DFT results

Within r²SCAN, O vacancy with added Cl near the amorphous HfO2/amorphous SiO2 interface (2.7 Å into the amorphous HfO2 from interface 1) (remark: one site in one model; shallow levels aren't counted) is found to have an equilibrium trap charge state with EF at Ev of a-HfO2 of 3 e and a thermodynamically stable charge state for EF at the a-HfO2 CBM of -3 e. IrF6(a) → IrF5(a) + F(a) on the Ir(211) surface with a preadsorbed silicon density of 3.7 atoms/nm² (1.09 nm² cell) was studied in RPBE//rev-vdW-DF2 (remark: the clean surface was searched harder than the layer; the clean surface's value is doubtful; further bonds break past the saddle; it binds differently on the clean surface; the top lies below the separated reactants or products), where its ETS(covered) − ETS(clean), both relative to the gas phase equals -1.10 eV. Within HSE06 on r²SCAN geometries, a Ga atom (bonded to 5 O; 2.68 Å from the defect) at interstitial H (charge -1; as a hydroxyl; nearest metals Ga at 2.2 Å, Ga at 2.3 Å, Ga at 2.3 Å, Ga at 2.6 Å and Ga at 2.7 Å) in amorphous In-Ga mixed oxide with a molar In-to-Ga ratio of 1:5 (remark: such values missed their lab check; a learned potential made the glass; metals trap two of the electrons, and in HSE06 such forms are almost never as stable as charge +1; includes a lasting rearrangement of the glass) is found to have a ⁷¹Ga quadrupole coupling C_Q (eQV_zz/h) of -21.2 MHz. Within r²SCAN on r²SCAN+rVV10 geometries, the reaction Si-O + NH3 → Si-NH2 + H-O of one molecule with one Si-O bond in ZrSiO4 (amorphous) (mean over 3 typical bonds) (remark: barely checked against measurements; a learned potential made the glass; probably about 0.2 eV too low, to judge by coupled cluster on molecules; the search is unsure in glasses with a metal; at some sites a higher saddle may lie on the way) is found to have a barrier height ΔE‡ relative to the infinitely separated molecule and glass of 2.39 eV. Within LDA, ZnO (wurtzite), Li content 4.17% and Y content 4.17% of cation sites (stress-free, one quasi-random Zn44Li2Y2O48 cell, uniform polarization reversal through the layered hexagonal structure) (remark: the same calculation in r2SCAN+rVV10 missed its lab check; real films switch at far lower fields) is found to have a forward intrinsic coercive field (maximum-slope estimate from the switching path) of 16.0 MV/cm and a backward intrinsic coercive field (maximum-slope estimate from the switching path) of 16.2 MV/cm. Within PBEsol on HSE06 geometries, a Si dangling bond (backed by two Si and one O) (charge 0; spin moment 1 μB; 0.5 Å into the Si from the Si/SiO2 interface at the channel's lower face; nearest its centre are Si at 0.0 Å, O at 1.6 Å and Si at 2.3 Å) in a stack of ZrO2/SiO2 on a (001)-oriented silicon substrate (remark: atoms' shifts narrowly missed their lab check; one small model of the interface) is found to have a defect-induced Si 2p core-level binding-energy shift without final-state effects, for an individual atom 3.8 Å from the defect centre of 0.00 eV, a defect-induced ΔEB(Si 2p) (initial state, averaged over 2 atoms 3.9 Å from the defect center) of 0.00 eV, a defect-induced Si 2p core-level binding-energy shift without final-state effects, for an individual atom 4.1 Å from the defect centre of 0.00 eV, a defect-induced ΔEB(O 1s) (initial state, averaged over 3 atoms 4.2 Å from the defect center) of 0.00 eV, a defect-induced Si 2p core-level binding-energy shift without final-state effects, for an individual atom 4.2 Å from the defect centre of 0.01 eV and a defect-induced ΔEB(Si 2p) (initial state, averaged over 2 atoms 4.3 Å from the defect center) of 0.01 eV. An O atom (bonded to 2 Si at 1.61 to 1.62 Å with an angle of 138°; 2.2 Å from the defect's centre; 1.8 Å into the amorphous SiO2 from the interface) at a Si dangling bond (backed by two O and one Si) with added Cl (charge 0; 1.8 Å into the amorphous SiO2 from the interface) in a stack of SiO2/Si(110) interface was studied in r²SCAN ΔSCF on HSE06 geometries (remark: atoms' shifts narrowly missed their lab check; one small model of the interface), where its O 1s core-level shift relative to the same atom in the defect-free structure equals 0.18 eV. Within PBEsol on HSE06 geometries, the F_{O}-Ca_{Al} complex in α-aluminum oxide [R-3c, rhombohedral] (charge +2, spin 1, about C1 symmetry, nucleus: Al with 6 O at 1.80 to 2.04 Å, 6.44 Å from the atom with the most spin) is found to have a ²⁷Al CQ of 5.27 MHz and an atomic spin population (Voronoi partitioning) of -0.005 electrons. A Ga atom (bonded to 4 O; 3.44 Å from the defect) at an O vacancy with one H 2.6 Å away (charge -1; as H on metal; the missing O was bonded to 2 In and 1 Ga; the metals nearest to the vacant site are In at 1.4 Å, In at 1.9 Å, Ga at 2.2 Å, In at 3.4 Å and In at 3.4 Å) in amorphous In-Ga oxide (In:Ga = 2:1) was studied in r²SCAN (remark: such values missed their lab check; a learned potential made the glass; metals trap two of the electrons, and in HSE06 such forms are almost never as stable as charge +1), where its ⁷¹Ga quadrupole coupling C_Q (eQV_zz/h) equals -13.9 MHz and its EFG asymmetry parameter η equals 0.65. O vacancy with added S near the amorphous SiO2/amorphous InGaZnO4 interface (3.3 Å into the amorphous InGaZnO4 from interface 1) was studied in r²SCAN (remark: one site in one model; one charge is only metastable; the passivant doesn't stay bonded at the defect; includes a wider rearrangement of the stack; an unsure charge correction; its depth differs with its charge; the same calculation in HSE06 missed its lab check), where its Fermi level above the amorphous InGaZnO4 VBM at which charge states +4 and +3 have equal formation energy equals 2.84 eV. Within PBEsol ΔSCF on r²SCAN+rVV10 geometries, a C atom (in C6H18N3Zr; bonded to 3 H and N; one of 6 alike) of the adsorbed product of the step O-H* + Zr(NMe2)4 → O-Zr(NMe2)3* + HNMe2 on OH- and H-passivated Ge(100)-2×1 (one of each per dimer, OH lining one side of the row and H the other) (coverage 0.78 per nm²) (remark: not checked against measurements; the product may have lower forms) is found to have a C 1s CLS relative to gas-phase Zr(NMe2)4 reference (C bonded to 3 H and N, mean over 8 atoms) of -0.55 eV. Al(C2H5)2* + NiCl2* -> Al(C2H5)2Cl* + NiCl* on Al-terminated NiAl (100) was studied in harmonic transition-state theory on r²SCAN+rVV10//rev-vdW-DF2 (remark: the same calculation in rev-vdW-DF2 missed its lab check on barriers), where its log10 of the forward rate constant in site⁻¹ s⁻¹ at 200 °C and unit coverages equals 4.8, its log10 of the forward rate constant in site⁻¹ s⁻¹ at 300 °C and unit coverages equals 6.1, its log10 of the forward rate constant in site⁻¹ s⁻¹ at 400 °C and unit coverages equals 7.0 and its log10 of the reverse reaction rate per site in s⁻¹ at unit coverages and 300 °C equals 8.1. The reaction Si-O + H2 → Si-H + H-O of one molecule with one Si-O bond in MgSiO3 (amorphous) (at one 1.73 Å bond picked as typical, with the attacked Si bonded to 4 O, and the leaving O to 2 Si and 1 Mg at angles of 94° and 158° to the bond, in the product) was studied in r²SCAN+rVV10 (remark: a learned potential made the glass; other bonds change too), where its Bader effective charge of the Si being attacked equals 3.12 e, its Bader charge of the leaving oxygen equals -1.52 e, its QTAIM charge of the molecule's attacking H atom equals -0.72 e and its net Bader charge on the transferring H equals 0.69 e. a Si vacancy with added 4 H near the interface of pseudomorphic Si0.75Ge0.25 on Si(001) (3.4 Å into the Si from interface 1) was studied in HISS (remark: one site in one model; a nearby site is lower; a lower state of another sort isn't counted; not checked against measurements), where its −ΔE for the capture of 4 free H atoms, with q = 0 before and after capture equals 12.98 eV and its binding energy relative to 4 atomic H (positive if bound), Fermi level at the center of the Si0.75Ge0.25 bandgap equals 12.98 eV. Within HSE06 on r²SCAN geometries, an In atom (bonded to 5 O; 3.91 Å from the defect) at an O vacancy holding two H (charge 0; as two H on metals; the missing O was bonded to 1 In, 1 Ga and 1 Zn; nearest metals Ga at 1.8 Å, Zn at 1.9 Å, In at 2.2 Å, Ga at 3.2 Å and Ga at 3.5 Å) in a-In–Ga–Zn–O with cation ratio In:Ga:Zn = 3:2:1 (remark: such values missed their lab check, which had only other elements; a learned potential made the glass) is found to have a C_Q(¹¹⁵In) of -162 MHz. Within RPBE//rev-vdW-DF2, the reaction CH3CHCHC* → CH3CCHC* + H* on Al/Cu-terminated θ-CuAl2(101) (remark: not checked against measurements) is found to have a reaction energy with each species adsorbed separately of 0.19 eV.